Simulation summary

PBEsol run on tetragonal BaCaTa₂O₆ (P4/mmm, tetragonal), neutral interstitial fluorine (Fᵢ), 30 atoms per supercell finished: density of states within about 0.4 eV of the Fermi energy = 0.222 states/eV per atom
LDA run on monoclinic InGa₄BAs₆ (Pm, monoclinic) (remark: doubtful: the cell and its end members may not have kept one structure) finished: mixing energy relative to In₅BAs₆ and Ga₅BAs₆ in the Pm structure = 11.26 meV/atom
PBEsol run on tetragonal Ti₂Pt₂Pd (P4/mbm, tetragonal), iridium atom occupying a platinum lattice site (Ir_Pt), substituted fraction x = 1/12 finished: substitution energy E_sub = 0.2 eV
PBEsol run on rhombohedral Ti₄Pt₄Ge₃Si (R3m, rhombohedral), neutral vacancy on the platinum sublattice (V_Pt) (site 3 of 4), 36 atoms per supercell finished: computed maximum gap around the Fermi energy = 0.555 eV, computed ε(lowest unoccupied) − ε(highest occupied) = 0.555 eV
r2SCAN run on tetragonal Pt₃Ni₅(110) surface (P4/mmm, tetragonal), 9.4 Å thick layer finished: vacuum work function = 5.1 eV
vdW-DF3-opt2 run on tetragonal BiNbO₄(101) surface (I4₁/a, tetragonal), 9.6 Å thick layer finished: ionization potential (IP) = 6.2 eV
optB88-vdW run on orthorhombic Sc₇Ga₃N₂ (Cmmm, orthorhombic), neutral vacancy on the gallium sublattice (V_Ga) (next to 2 Ga and 10 Sc), 24 atoms per supercell finished: density of states within about 0.4 eV of the Fermi energy = 0.639 states/eV per atom
r2SCAN+SOC run on monoclinic Zr₅NbC₆(010) surface (C2/m, monoclinic), 9.8 Å thick layer finished: vacuum work function = 3.0 eV
HSE06 run on orthorhombic WPt₂Ge₃ (Pmc2₁, orthorhombic) finished: computed band gap = 0.0 eV
PBEsol run on monoclinic SiO₂ (C2/m, monoclinic), bromine atom occupying an oxygen lattice site (Br_O) (site 4 of 8), substituted fraction x = 1/24 finished: M_tot per cell = 1 μ_B, highest spin magnetic moment among all atomic sites = 0.259 μ_B
HSE06 run on monoclinic Sc₂Zr₂O₇ (C2/m, monoclinic) finished: lattice parameter a = 6.675 Å, unit-cell parameter b = 8.997 Å, c-axis lattice parameter = 5.482 Å, crystal density = 3.946 g/cm³, ⟨dNN⟩ = 1.985 Å, β angle of the conventional unit cell = 100.7 °
BEEF-vdW run on Ag2Zn2AlGaSe6 (P1) finished: formation enthalpy = -0.6 eV per atom
rVV10 run on CuAsO2 (P-1), sheet, 1 layer finished: formation enthalpy = -0.8 eV per atom
BLYP run on Mg6ZnGa (Amm2) finished: density of states within about 0.4 eV of the Fermi energy = 0.378 states/eV per atom
r2SCAN run on NiAs-type MgTe (P63/mmc), Si substituting for Te, 1 in 24 finished: computed maximum gap around the Fermi energy = 0.597 eV, computed ε(lowest unoccupied) − ε(highest occupied) = 0.597 eV [lab value: undoped MgTe (phase not stated): band gap 3.6 eV]
HSEsol run on Co5Pt2 (C2/m), (001) surface, 17.1 Å film finished: density of states within about 0.2 eV of the Fermi energy = 0.300 states/eV per atom, spin polarization near the Fermi level = -23.85 %, highest spin magnetic moment among all atomic sites = 2.350 μ_B
HSE06 run on tetragonal Sr₂Fe₂OS₂F₂ (I4/mmm, tetragonal), neutral vacancy on the oxygen sublattice (V_O), 36 atoms per supercell finished: highest spin magnetic moment among all atomic sites = 3.570 μ_B
r2SCAN run on Cr3Si-type Nb₃Pt, vanadium atom occupying a platinum lattice site, substituted fraction x = 1/8 finished: density of states within about 0.4 eV of the Fermi energy = 0.938 states/eV per atom
SOGGA run on Bi4SnSiO10 (Cm) (remark: doubtful: it includes the strain energy of another functional's geometry) finished: formation enthalpy = -1.6 eV per atom
LDA run on orthorhombic BaHOBr(010) surface (Pnma, orthorhombic), 8.6 Å thick layer (remark: doubtful: it includes the strain energy of another functional's geometry) finished: surface formation energy = 0.3 J/m^2
r2SCAN run on orthorhombic Rh₂CoCu₂Al₅(010) surface (Amm2, orthorhombic), 4.2 Å thick layer (remark: doubtful) finished: vacuum work function = 4.8 eV
r2SCAN run on tetragonal Mg₄RhGa (I4/mcm, tetragonal), neutral vacancy on the magnesium sublattice (V_Mg), 24 atoms per supercell finished: density of states within about 0.4 eV of the Fermi energy = 0.384 states/eV per atom
PET-OMAD-S (machine-learned potential) run on monoclinic Ba₃Zn₂Sn₂ (C2/m, monoclinic), neutral vacancy on the tin sublattice (V_Sn), 28-atom cell, chemical potentials of the pure elements finished: formation energy E_f = 1.5 eV
HSEsol run on YIn3Te4 (R-3m), neutral Te vacancy (next to 3 In and 3 Y), 32-atom cell finished: density of states within about 0.4 eV of the Fermi energy = 0.249 states/eV per atom